Computed values

formula, space group, system, method, remark, γ_surf [J/m^2]
SrMg4Ga2, Cmmm, (131) surface plane, DFT (r2SCAN), -, 0.75
Ga2SbP, P-4m2, (100) surface, DFT (r2SCAN), -, 0.62
NaAlP2S6, Fdd2, (100) surface plane, DFT (r2SCAN), perhaps lowered by a distortion, 0.23
HfZrO4, P21/c, (11-1) surface plane, r2SCAN+rVV10, -, 1.49
Ba3As2P, P-62m, (11-20) surface plane, DFT (r2SCAN), may be polar, 0.69
W2N, P63/mmc, (0001) surface plane, DFT (r2SCAN), -, 2.47
NaPrPb, Pnma, (111) surface, DFT (r2SCAN), -, 0.69
RhCu4, R-3m, (01-18) surface plane, DFT (r2SCAN), -, 1.77
Cr8O21, P-1, (001) surface plane, r2SCAN+U, -, 0.35
MgHgGe2P4, I-4, (102) surface plane, DFT (r2SCAN), -, 0.76
CsLiZnS2, I-4m2, (116) surface plane, r2SCAN+rVV10, -, 0.52
inverse spinel Zn2SnO4, Imma, (110) surface plane, r2SCAN+rVV10, may be polar, 1.77
Hg3CdTe4, P-43m, (110) surface plane, r2SCAN+rVV10, -, 0.29
Ti3Rh2In3, P-62m, (20-21) surface plane, DFT (r2SCAN), -, 1.56
NiPtSi2, P21/m, "(210) surface plane, no spin", DFT (r2SCAN), -, 1.63
La4Ga6O15, Ima2, (210) surface plane, DFT (r2SCAN), -, 1.25